{"compound": "In2AlP2As", "space_group": "P3m1", "method": "N12", "cell volume per atom [Å³/atom]": 24.0}